Relaxed structures from a DFT study of Se on As's site at the As core of the Lomer edge dislocation in GaAs (F-43m)

They can include metastable forms and reference structures, such as a clean host or a free molecule. Learned potentials proposed many of the starting structures, and made any amorphous part.

The defect in the dipole's cell (As279Ga280Se, charge -1), relaxed in r2SCAN:
560
Lattice="19.9079 -20.1493 -2.0116 19.9108 20.1493 1.9971 0 0 16.0337" pbc="T T T"
Ga 19.982 -17.992 -0.008
As 22.067 -16.558 -0.009
As 18.111 -16.49 -0.007
Ga 24.437 -12.28 -0.01
Ga 20.448 -12.244 -0.008
Ga 16.545 -12.148 -0.007
Ga 12.629 -11.992 -0.005
As 26.507 -10.881 -0.011
As 18.53 -10.76 -0.007
As 22.456 -10.81 -0.009
As 10.614 -10.686 -0.004
As 14.634 -10.688 -0.006
Ga 8.635 -6.684 -0.004
Ga 12.595 -6.683 -0.006
Ga 16.49 -6.572 -0.007
Ga 20.356 -6.481 -0.01
Ga 24.372 -6.468 -0.013
Ga 28.483 -6.376 -0.026
Ga 32.511 -6.348 -0.009
As 10.614 -5.368 -0.004
As 6.732 -5.231 -0.004
As 14.497 -5.231 -0.005
As 18.341 -5.042 -0.006
As 22.297 -5.031 -0.005
As 26.333 -4.979 0.005
As 34.695 -4.954 0
Ga 9.402 -1.243 -0.005
Ga 11.833 -1.243 -0.005
Ga 5.577 -0.822 -0.003
Ga 15.659 -0.82 -0.008
Ga 1.586 -0.737 -0.006
Ga 19.656 -0.737 -0.01
Ga 23.672 -0.693 -0.009
Ga 37.403 -0.689 -0.032
Ga 27.688 -0.624 0.014
As 30.479 -4.858 0.072
As 19.608 -19.39 2.001
Ga 18.31 -15.08 2.001
Ga 22.272 -15.136 1.997
As 20.343 -13.665 1.998
As 24.354 -13.733 1.995
As 16.477 -13.525 1.999
Ga 18.527 -9.365 1.998
Ga 22.455 -9.363 1.995
Ga 26.503 -9.386 1.994
Ga 30.512 -9.382 1.993
Ga 10.614 -9.343 2
Ga 14.623 -9.342 1.999
As 8.607 -8.026 2.001
As 12.621 -8.025 1.999
As 16.572 -7.941 1.998
As 20.463 -7.904 1.996
As 24.457 -7.928 1.995
As 28.497 -7.869 1.993
Ga 10.616 -4.035 2
Ga 6.86 -3.872 2.001
Ga 14.374 -3.87 1.999
Ga 18.118 -3.628 1.997
Ga 22.038 -3.597 1.995
Ga 26.055 -3.497 1.994
Ga 35.095 -3.517 1.992
Ga 30.495 -2.999 1.989
As 8.798 -2.515 2
As 12.434 -2.517 2
As 5.152 -2.212 2.002
As 16.082 -2.211 1.998
As 19.982 -2.14 1.997
As 23.922 -2.109 1.996
As 37.161 -2.093 1.989
As 27.954 -2.001 1.995
Se 33.299 -1.823 1.993
Ga 8.197 1.915 2.002
Ga 13.039 1.915 1.999
Ga 4.078 2.105 2.003
Ga 17.159 2.105 1.997
Ga 21.166 2.154 1.997
Ga 25.093 2.217 1.996
Ga 35.97 2.247 1.99
Ga 28.797 2.642 1.994
Ga 32.26 2.669 1.992
As 10.616 3.116 2
As 6.256 3.474 2.002
As 14.977 3.475 1.999
As 19.076 3.592 1.998
As 23.041 3.649 1.997
As 26.773 3.909 1.994
As 34.283 3.926 1.992
As 30.519 4.257 1.993
Ga 8.601 7.73 2
Ga 12.626 7.732 2
Ga 16.699 7.875 1.999
Ga 20.693 7.904 1.997
Ga 24.596 7.996 1.995
Ga 28.51 8.155 1.994
As 10.613 9.255 2
As 14.625 9.277 2.001
As 18.682 9.343 1.998
As 22.611 9.388 1.995
As 26.504 9.459 1.994
Ga 24.651 13.576 1.994
Ga 16.759 13.695 2.002
Ga 20.784 13.667 1.994
As 18.843 15.122 2
As 22.799 15.108 1.997
As 30.48 -4.855 3.91
Ga 19.978 -17.993 4.01
As 22.065 -16.559 4.002
As 18.112 -16.487 4.012
Ga 24.436 -12.279 4
Ga 20.447 -12.244 4.003
Ga 16.544 -12.148 4.004
Ga 12.628 -11.992 4.003
As 26.507 -10.881 3.998
As 18.529 -10.76 4.003
As 22.455 -10.81 4
As 10.613 -10.686 4.004
As 14.634 -10.689 4.003
Ga 8.635 -6.684 4.006
Ga 12.595 -6.683 4.004
Ga 16.49 -6.572 4.004
Ga 20.356 -6.481 4.003
Ga 24.372 -6.467 4.002
Ga 28.483 -6.374 4.012
Ga 32.511 -6.347 3.993
As 10.614 -5.368 4.004
As 6.732 -5.231 4.006
As 14.497 -5.231 4.004
As 18.341 -5.041 4.001
As 22.297 -5.03 3.997
As 26.332 -4.978 3.984
As 34.695 -4.954 3.982
Ga 9.402 -1.243 4.005
Ga 11.833 -1.242 4.005
Ga 5.578 -0.822 4.008
Ga 15.659 -0.82 4.003
Ga 1.586 -0.736 4.013
Ga 19.656 -0.737 4.004
Ga 23.672 -0.693 4.001
Ga 37.404 -0.689 4.012
Ga 27.688 -0.623 3.975
As 7.765 0.534 4.007
As 13.469 0.534 4.004
As 3.709 0.702 4.01
As 17.528 0.703 4.003
As 21.544 0.756 4.004
As 25.55 0.845 4.013
As 35.554 0.88 4.021
As 29.268 1.284 3.99
As 31.779 1.31 3.979
Ga 10.616 4.644 4.005
Ga 6.413 4.918 4.007
Ga 14.82 4.919 4.004
Ga 18.869 5.015 4.003
Ga 22.834 5.059 4.003
Ga 26.679 5.285 3.997
Ga 34.375 5.296 3.999
Ga 30.524 5.558 3.996
As 8.585 6.224 4.005
As 12.646 6.225 4.004
As 16.784 6.42 4.003
As 20.8 6.483 4.002
As 24.665 6.619 3.999
As 28.515 6.821 3.998
As 32.533 6.823 3.996
Ga 14.626 10.774 4.004
Ga 18.682 10.789 4.002
Ga 22.613 10.782 4
Ga 26.517 10.805 3.999
As 16.676 12.229 4.003
As 20.676 12.246 4.001
As 24.567 12.208 3.999
As 12.621 12.289 4.004
Ga 19.125 16.546 4.002
Ga 23.029 16.519 4.001
As 21.167 18.012 4.001
Ga 33.427 -0.512 4.087
Ga 30.466 -3.436 5.934
As 19.572 -19.401 6.006
Ga 18.31 -15.081 6.016
Ga 22.27 -15.136 6.007
As 20.342 -13.664 6.009
As 24.353 -13.734 6.004
As 16.474 -13.527 6.008
Ga 18.525 -9.366 6.008
Ga 22.453 -9.365 6.005
Ga 26.494 -9.402 6.012
Ga 30.518 -9.387 6.003
Ga 10.614 -9.343 6.009
Ga 14.622 -9.343 6.008
As 8.607 -8.026 6.01
As 12.62 -8.025 6.008
As 16.571 -7.942 6.008
As 20.462 -7.906 6.006
As 24.456 -7.933 6.004
As 28.488 -7.891 6.006
Ga 10.616 -4.034 6.008
Ga 6.85 -3.87 6.01
Ga 14.384 -3.869 6.008
Ga 18.15 -3.628 6.005
Ga 22.114 -3.598 6
Ga 26.199 -3.53 5.987
Ga 34.854 -3.51 5.99
As 8.794 -2.516 6.009
As 12.439 -2.517 6.01
As 5.132 -2.215 6.01
As 16.102 -2.214 6.006
As 20.033 -2.146 6.004
As 24.036 -2.117 5.999
As 37.023 -2.113 6
As 28.186 -2.024 5.977
As 32.854 -2.027 5.965
Ga 8.195 1.914 6.012
Ga 13.04 1.915 6.009
Ga 4.075 2.105 6.015
Ga 17.162 2.105 6.008
Ga 21.169 2.153 6.009
Ga 25.093 2.218 6.014
Ga 35.976 2.244 6.034
Ga 28.793 2.647 5.983
Ga 32.26 2.655 5.987
As 10.617 3.115 6.01
As 6.255 3.474 6.011
As 14.979 3.475 6.008
As 19.079 3.592 6.008
As 23.042 3.65 6.012
As 26.771 3.912 6.001
As 34.282 3.92 6.001
As 30.524 4.252 5.996
Ga 8.601 7.73 6.01
Ga 12.626 7.733 6.009
Ga 16.699 7.875 6.007
Ga 20.694 7.904 6.007
Ga 24.597 7.996 6.004
Ga 28.511 8.155 6.002
As 10.613 9.255 6.009
As 14.625 9.277 6.007
As 18.682 9.343 6.007
As 22.612 9.388 6.004
As 26.505 9.459 6.004
Ga 24.651 13.576 6.005
Ga 16.759 13.695 6.004
Ga 20.785 13.667 6.008
As 18.843 15.122 6.004
As 22.799 15.107 6.004
Ga 19.963 -17.999 8.008
As 22.054 -16.565 8.007
As 18.084 -16.509 8.009
Ga 24.433 -12.286 8.012
Ga 20.448 -12.241 8.01
Ga 16.541 -12.149 8.011
Ga 12.626 -11.993 8.012
As 26.505 -10.891 8.012
As 18.527 -10.761 8.011
As 22.457 -10.81 8.009
As 10.613 -10.685 8.013
As 14.632 -10.689 8.012
Ga 8.635 -6.683 8.014
Ga 12.596 -6.682 8.012
Ga 16.494 -6.57 8.011
Ga 20.364 -6.479 8.009
Ga 24.375 -6.471 8.005
Ga 28.462 -6.385 7.999
Ga 32.573 -6.372 7.996
As 10.615 -5.367 8.013
As 6.73 -5.231 8.014
As 14.501 -5.23 8.012
As 18.349 -5.041 8.009
As 22.311 -5.029 8.007
As 26.348 -4.977 8.002
As 34.695 -4.967 7.998
As 30.518 -4.849 7.998
Ga 9.401 -1.241 8.013
Ga 11.834 -1.241 8.013
Ga 5.564 -0.823 8.015
Ga 15.672 -0.822 8.011
Ga 1.556 -0.74 8.017
Ga 19.682 -0.742 8.009
Ga 23.718 -0.702 8.006
Ga 37.34 -0.694 8.005
Ga 27.807 -0.641 7.994
Ga 33.245 -0.635 7.987
As 7.758 0.53 8.014
As 13.476 0.531 8.011
As 3.691 0.697 8.016
As 17.544 0.698 8.009
As 21.574 0.747 8.009
As 25.61 0.816 8.006
As 35.448 0.823 8.003
As 29.28 1.323 8.001
As 31.771 1.326 7.999
Ga 10.617 4.643 8.014
Ga 6.411 4.917 8.016
Ga 14.822 4.918 8.012
Ga 18.872 5.014 8.012
Ga 22.836 5.058 8.015
Ga 26.681 5.287 8.004
Ga 34.369 5.294 8.004
Ga 30.525 5.552 8.002
As 8.585 6.222 8.014
As 12.647 6.224 8.013
As 16.786 6.42 8.012
As 20.802 6.483 8.012
As 24.667 6.618 8.008
As 28.518 6.819 8.006
As 32.531 6.822 8.005
Ga 14.632 10.766 8.013
Ga 18.682 10.791 8.009
Ga 22.615 10.781 8.01
Ga 26.518 10.804 8.008
As 16.676 12.23 8.008
As 20.678 12.244 8.012
As 24.569 12.207 8.009
As 12.633 12.284 8.004
Ga 22.996 16.52 8.009
Ga 19.036 16.552 8.009
As 21.115 18.004 8.009
As 19.572 -19.401 10.012
Ga 18.308 -15.083 10.003
Ga 22.266 -15.141 10.009
As 20.34 -13.667 10.009
As 24.348 -13.743 10.01
As 16.473 -13.528 10.014
Ga 18.528 -9.365 10.014
Ga 22.456 -9.365 10.012
Ga 26.498 -9.394 10.01
Ga 30.523 -9.392 10.009
Ga 10.615 -9.342 10.017
Ga 14.623 -9.342 10.015
As 8.607 -8.025 10.018
As 12.621 -8.024 10.016
As 16.573 -7.94 10.015
As 20.466 -7.903 10.013
As 24.461 -7.928 10.012
As 28.506 -7.872 10.01
Ga 10.616 -4.034 10.017
Ga 6.848 -3.868 10.018
Ga 14.386 -3.868 10.016
Ga 18.156 -3.627 10.014
Ga 22.125 -3.599 10.013
Ga 26.214 -3.529 10.011
Ga 34.831 -3.519 10.008
Ga 30.514 -3.368 10.009
As 8.793 -2.516 10.017
As 12.44 -2.517 10.017
As 5.128 -2.216 10.019
As 16.106 -2.215 10.015
As 20.041 -2.148 10.014
As 24.05 -2.119 10.013
As 37.001 -2.116 10.007
As 28.211 -2.027 10.011
As 32.833 -2.022 10.009
Ga 8.192 1.912 10.018
Ga 13.045 1.912 10.015
Ga 4.066 2.101 10.02
Ga 17.17 2.101 10.014
Ga 21.182 2.146 10.013
Ga 25.12 2.197 10.013
Ga 35.935 2.206 10.007
Ga 28.791 2.657 10.011
Ga 32.26 2.659 10.009
As 10.617 3.111 10.016
As 6.249 3.47 10.018
As 14.985 3.472 10.015
As 19.088 3.587 10.014
As 23.059 3.637 10.013
As 26.77 3.916 10.011
As 34.28 3.92 10.008
As 30.525 4.256 10.01
Ga 8.602 7.725 10.02
Ga 12.629 7.728 10.018
Ga 16.702 7.873 10.017
Ga 20.692 7.907 10.014
Ga 24.599 7.995 10.013
Ga 28.513 8.153 10.011
As 10.616 9.251 10.017
As 14.628 9.273 10.017
As 18.682 9.345 10.014
As 22.613 9.387 10.013
As 26.507 9.457 10.012
Ga 24.648 13.578 10.012
Ga 16.763 13.688 10.014
Ga 20.779 13.671 10.014
As 18.832 15.123 10.014
As 22.794 15.108 10.013
Ga 19.977 -17.994 12.009
As 22.064 -16.561 12.014
As 18.111 -16.488 12.007
Ga 24.432 -12.287 12.009
Ga 20.445 -12.246 12.014
Ga 16.543 -12.149 12.016
Ga 12.628 -11.992 12.02
As 26.504 -10.893 12.008
As 18.529 -10.761 12.017
As 22.454 -10.813 12.014
As 10.613 -10.686 12.021
As 14.633 -10.689 12.018
Ga 8.635 -6.683 12.022
Ga 12.596 -6.681 12.02
Ga 16.495 -6.57 12.019
Ga 20.364 -6.479 12.017
Ga 24.375 -6.471 12.018
Ga 28.462 -6.385 12.021
Ga 32.573 -6.372 12.021
As 10.615 -5.367 12.021
As 6.73 -5.231 12.022
As 14.501 -5.23 12.02
As 18.349 -5.041 12.018
As 22.311 -5.029 12.018
As 26.348 -4.977 12.02
As 34.695 -4.967 12.019
As 30.518 -4.849 12.02
Ga 9.401 -1.241 12.021
Ga 11.834 -1.241 12.021
Ga 5.564 -0.823 12.023
Ga 15.672 -0.822 12.019
Ga 1.556 -0.741 12.023
Ga 19.682 -0.742 12.018
Ga 23.717 -0.703 12.02
Ga 37.34 -0.694 12.008
Ga 27.807 -0.642 12.028
Ga 33.245 -0.635 12.031
As 7.758 0.531 12.022
As 13.476 0.531 12.02
As 3.691 0.697 12.024
As 17.544 0.698 12.018
As 21.574 0.747 12.018
As 25.609 0.816 12.02
As 35.448 0.823 12.011
As 29.28 1.323 12.02
As 31.771 1.326 12.019
Ga 10.617 4.639 12.02
Ga 6.411 4.913 12.021
Ga 14.823 4.916 12.018
Ga 18.873 5.012 12.017
Ga 22.836 5.059 12.012
Ga 26.681 5.286 12.019
Ga 34.369 5.293 12.013
Ga 30.525 5.551 12.018
As 8.585 6.217 12.021
As 12.648 6.22 12.02
As 16.788 6.416 12.019
As 20.802 6.483 12.015
As 24.667 6.617 12.016
As 28.518 6.818 12.016
As 32.53 6.822 12.014
Ga 14.636 10.765 12.02
Ga 18.683 10.788 12.019
Ga 22.614 10.782 12.017
Ga 26.517 10.805 12.016
As 16.677 12.228 12.02
As 20.675 12.246 12.018
As 24.567 12.208 12.016
As 12.629 12.287 12.021
Ga 22.989 16.522 12.017
Ga 19.02 16.555 12.019
As 21.104 18.002 12.017
As 19.607 -19.39 14.017
Ga 18.31 -15.081 14.017
Ga 22.271 -15.136 14.019
As 20.343 -13.665 14.02
As 24.353 -13.734 14.019
As 16.477 -13.525 14.022
Ga 18.526 -9.367 14.021
Ga 22.452 -9.367 14.018
Ga 26.494 -9.403 14.007
Ga 30.517 -9.388 14.015
Ga 10.614 -9.343 14.025
Ga 14.622 -9.343 14.022
As 8.607 -8.026 14.026
As 12.621 -8.025 14.024
As 16.572 -7.942 14.022
As 20.462 -7.906 14.02
As 24.456 -7.934 14.018
As 28.488 -7.893 14.013
Ga 10.616 -4.034 14.026
Ga 6.85 -3.87 14.026
Ga 14.384 -3.869 14.024
Ga 18.15 -3.628 14.023
Ga 22.114 -3.598 14.025
Ga 26.2 -3.531 14.036
Ga 34.854 -3.51 14.026
As 8.793 -2.516 14.024
As 12.439 -2.517 14.025
As 5.132 -2.215 14.028
As 16.102 -2.214 14.024
As 20.033 -2.147 14.024
As 24.036 -2.117 14.026
As 37.023 -2.113 14.013
As 28.187 -2.024 14.045
Ga 8.196 1.913 14.025
Ga 13.041 1.914 14.023
Ga 4.075 2.103 14.025
Ga 17.162 2.104 14.02
Ga 21.169 2.152 14.018
Ga 25.093 2.217 14.011
Ga 35.975 2.243 13.981
Ga 28.793 2.646 14.039
Ga 32.26 2.655 14.031
As 10.617 3.113 14.025
As 6.254 3.471 14.026
As 14.98 3.474 14.023
As 19.079 3.591 14.021
As 23.042 3.65 14.015
As 26.771 3.912 14.022
As 34.282 3.919 14.016
As 30.524 4.252 14.024
Ga 8.602 7.724 14.023
Ga 12.629 7.727 14.022
Ga 16.702 7.872 14.021
Ga 20.693 7.904 14.021
Ga 24.597 7.995 14.02
Ga 28.511 8.154 14.019
As 10.616 9.25 14.025
As 14.628 9.272 14.023
As 18.682 9.343 14.023
As 22.612 9.387 14.02
As 26.505 9.458 14.019
Ga 24.648 13.578 14.019
Ga 16.763 13.688 14.026
Ga 20.779 13.671 14.022
As 18.832 15.123 14.023
As 22.793 15.108 14.021
Ga 30.467 -3.436 14.084
As 32.854 -2.027 14.053
Ga 33.426 -0.513 15.931
As 7.765 0.533 16.031
As 13.469 0.534 16.028
As 3.709 0.702 16.031
As 17.528 0.703 16.025
As 21.544 0.756 16.023
As 25.55 0.845 16.013
As 35.553 0.879 15.993
As 29.269 1.284 16.031
As 31.779 1.31 16.039
Ga 10.616 4.643 16.029
Ga 6.412 4.916 16.03
Ga 14.82 4.918 16.027
Ga 18.869 5.015 16.026
Ga 22.834 5.059 16.024
Ga 26.679 5.285 16.026
Ga 34.375 5.296 16.017
Ga 30.524 5.558 16.023
As 8.585 6.222 16.03
As 12.646 6.224 16.029
As 16.784 6.42 16.028
As 20.8 6.483 16.025
As 24.665 6.618 16.025
As 28.515 6.821 16.023
As 32.533 6.822 16.022
Ga 14.632 10.766 16.027
Ga 18.682 10.789 16.028
Ga 22.614 10.781 16.024
Ga 26.517 10.804 16.023
As 16.676 12.23 16.031
As 20.677 12.244 16.024
As 24.568 12.207 16.023
As 12.632 12.283 16.036
Ga 22.996 16.521 16.026
Ga 19.036 16.552 16.028
As 21.114 18.004 16.026
